Calculated properties

At the r2SCAN+rVV10 level, FrNbS4 in C2/c, no. 15 shows a hole effective mass along [001] of 0.99 m_e, an effective hole mass parallel to b of 38 m_e and a mh* (∥ a) of 45 m_e.
According to DFT (r2SCAN), PRh12Zr4 in Im-3m, no. 229 has an average Bader volume per Zr atom of 12.4 Å3, an average Bader volume per Rh atom of 16.6 Å3 and an average Bader volume per P atom of 9.8 Å3.
According to r2SCAN+rVV10, Pu2Rb3Te6U in C2/m, no. 12 has a valence band effective density of states Nv at 300 K of 1.2e+20 cm⁻³, an energy separation to the next valence band of the same spin of 0.03 eV and an absolute VBM↑–VBM↓ separation of 1.23 eV.
At the r2SCAN+rVV10 level, BiSb2Sn2 in R-3m, no. 166 shows a distance between the nearest tin and antimony atoms of 3.01 Å and a distance between the nearest bismuth and antimony atoms of 3.17 Å.
According to r2SCAN shifted to the HSE06 gap, MgO6PaU in P-31c, no. 163 has a RI (long-wavelength limit) of 2.01, an optical permittivity ε_opt of 4.06, a refractive index at 589 nm of 2.05, a static electronic birefringence of 0.037, a birefringence at a wavelength of 589 nm of 0.039 and an Abbe number (νd) of 38.
At the DFT (r2SCAN) level, BaCuP in P-6m2, no. 187 shows a volume-normalized absorption cross section of a small nanosphere in water (400–700 nm) of 13 μm²/μm³ and a volume-normalized absorption cross section of a small nanosphere in water (700–1350 nm) of 0.89 μm²/μm³.
According to DFT (r2SCAN), ScIrAl5 in P4/mmm has a formation energy per atom of -0.7 eV/atom.
At the DFT (r2SCAN) level, NiPt2Rh in P4/mmm, no. 123 shows an unscreened intraband plasma energy of 7.07 eV, a minimum Drude plasma frequency over polarization directions of 6.48 eV, a negative of the ratio of the real to the imaginary part of the permittivity at 633 nm of 0.71, a solar absorptance of an opaque sample of 25 %, a visible light transmittance of a 10 nm film of 16 % and a hyperbolic spectral bandwidth Δ(ħω) of 0.00 eV.
According to DFT (r2SCAN), Ni2Cu3Au2 in C2/m has a density of states at the Fermi level with spin-orbit coupling of 0.45 per eV per atom.
According to hybrid DFT (HSE06), Ba3S4Se3V2 in P6_3, no. 173 has a calculated bandgap of 1.7 eV.
According to DFT (r2SCAN), AsNb2 in Pnma, no. 62 has a volume of 17 A^3/atom.
According to DFT (r2SCAN), Pt15Zn4Sn in P4/mmm has a ρλ product along the least favorable axis of 22.3 ×10⁻¹⁶ Ω m².
According to DFT (r2SCAN), CaPd2Si2 in I4/mmm, no. 139 (remark: metallic, and in good metals electrons carry most of the heat) has a Wiedemann–Franz estimate of κe at T = 300 K of 40 W/mK, a bulk/shear modulus ratio of 2.46, a longitudinal sound velocity vL of 5.46 km/s, a transverse acoustic velocity of 2.81 km/s, an average sound velocity of 3.14 km/s, a Debye temperature of 361 K and a glass limit of κ_lat of 0.92 W/mK.
According to r2SCAN+rVV10, I12NiTb7 in R-3, no. 148 has a distance between the nearest terbium and nickel atoms of 2.63 Å and a distance between the nearest terbium and iodine atoms of 3.06 Å.
At the r2SCAN+U level, LaMnO6RbW in P2_1, no. 4 shows a mh* at 13° from [101] of 5.0 m_e, an effective hole mass parallel to b of 7.2 m_e and a hole band mass in a direction inclined at 22° to [100] of 15 m_e.
According to r2SCAN+rVV10, C9H6Cd2Cl3N7 in P21 has an energy above hull (E_hull) of 222 meV/atom, an E_coh per atom of 4.74 eV/atom and a density of 2.56 g/cc.